DFT results

[r2SCAN with HSE06 band edges] SrTiO3 in R-3c, N atom occupying an O lattice site, under the most favorable growth conditions for the defect (remark: further charges may be stable; By its imaginary polar vibration the perfect crystal would distort at 0 K, and these numbers are for the undistorted form): formation energy E_f of the defect with charge +3 for a Fermi level at the top of the valence band = -2.02 eV, formation energy E_f of the defect with charge +2 for a Fermi level at the top of the valence band = -0.89 eV, formation energy E_f of the defect with charge +1 for a Fermi level at the top of the valence band = 0.84 eV, formation energy E_f of the defect with charge 0 for a Fermi level at the top of the valence band = 2.15 eV, formation energy E_f of the defect with charge -1 for a Fermi level at the top of the valence band = 3.56 eV
[r2SCAN+rVV10 with HSE06 band edges] HgCd3Te4 in P-4m2, interstitial H atom, under the most favorable growth conditions for the defect (remark: further charges may be stable): formation energy E_f of the defect with charge +1 for a Fermi level at the top of the valence band = 0.94 eV, formation energy E_f of the defect with charge -1 for a Fermi level at the top of the valence band = 3.12 eV
[r²SCAN] ZnSiAsP in I212121, (110) surface, ending in ZnSiAs2 over ZnSiP2 and, on the other side, ending in ZnSiP2 over ZnSiAs2: mean E_surf = 0.86 J m-2, depth of empty surface states below the conduction band minimum = 0.59 eV, directionally averaged mean tensile surface stress f = 0.8 N/m
[r²SCAN] chalcopyrite ZnGeAs2 in I-42d, (Ge_Zn + Zn_Ge) defect complex, charge: 0: ΔE for site exchange of a nearby atom pair = 0.86 eV
[r2SCAN+rVV10] Zn(N3)2 in P21/c, neutral Zn-site vacancy, Zn-rich conditions: formation enthalpy = -0.79 eV
[r²SCAN] wurtzite AlN, vacancy–Be defect pair (V_{Al}–Be_{Al}) (remark: Be_Al–v_Al can rearrange into a lower defect; v_Al can rearrange into a lower defect): binding energy for (Be_{Al}–V_{Al})⁰ formed from Be_{Al}⁰ + V_{Al}⁰ (isolated defects minus complex) = 0.49 eV, binding energy for (Be_{Al}–V_{Al})⁻ formed from Be_{Al}⁻ + V_{Al}⁰ (isolated defects minus complex) = 0.14 eV, binding energy for (Be_{Al}–V_{Al})²⁻ formed from Be_{Al}⁻ + V_{Al}⁻ (isolated defects minus complex) = -0.19 eV, binding energy for (Be_{Al}–V_{Al})³⁻ formed from Be_{Al}⁻ + V_{Al}²⁻ (isolated defects minus complex) = -0.60 eV
[r2SCAN+U] FeNbF6 in P-1, (-111) surface, ending in F over 2 F, from the bulk band edges: EA = 4.51 eV
[HSE06] TiVO3 in R-3, (0001) slab, top layer V, then 3 O, from the bulk band edges: EA = 1.97 eV
[r2SCAN with HSE06 band edges] Ga27As26N in P1, antisite N on the Ga sublattice, on the 1a site, fractional coordinates 0.26, 0.52, 0.93 (remark: further charges may be stable): ZPL of the conduction-band-to-defect transition (initial charge state +1) = 0.86 eV, dFC (electron capture, initial charge state +1) = 0.12 eV, mean phonon energy of the q → q − 1 electron-capture transition with q = +1 = 26 meV, HR factor S, lower limit (e⁻ capture, charge state +1) = 4.7, classical electron capture barrier for charge state +1 = 1.14 eV, Eem (radiative e⁻ capture, initial charge +1) = 0.74 eV
[r²SCAN] La2Cu2O5 in Pbam, (1 1 0) slab, top layer half a plane of O, then La: calculated Eg,surf = 0.31 eV
[r2SCAN with HSE06 band edges] DyOF in R-3m, O-site vacancy, under the most favorable growth conditions for the defect (remark: further charges may be stable): formation energy E_f of the defect with charge +2 for a Fermi level at the top of the valence band = -8.21 eV, formation energy E_f of the defect with charge +1 for a Fermi level at the top of the valence band = -4.00 eV, formation energy E_f of the defect with charge 0 for a Fermi level at the top of the valence band = 0.72 eV, formation energy E_f of the defect with charge -1 for a Fermi level at the top of the valence band = 6.64 eV, formation energy E_f of the defect with charge -2 for a Fermi level at the top of the valence band = 12.79 eV
[HSE06] SnSbBS4 in P21, (1 0 -1) slab, top layer Sn, then S, from the bulk band edges: EA = 3.48 eV
[r²SCAN] half-Heusler MnPtSn in F-43m, (100) surface, ending in Pt over MnSn and, on the other side, ending in MnSn over Pt: mean E_surf = 1.43 J m-2, directionally averaged mean tensile surface stress f = 0.7 N/m
[r²SCAN] Sc3IrGa2 in P4/mmm, (0 0 1) slab, top layer Sc, then Ir and, on the other side, top layer Ga, then Sc and Ga: mean E_surf = 1.44 J m-2, directionally averaged mean tensile surface stress f = 0.9 N/m
[r2SCAN with HSE06 band edges] moganite (SiO2), interstitial Li atom (remark: further charges may be stable): (0/+) level relative to the valence band maximum = 6.32 eV, (0/+) level's depth below the conduction band minimum = 1.46 eV
[r²SCAN] KAuF6 in R-3m, (01-12) slab, top layer F, then 2 F: surface energy γ = 0.18 J m-2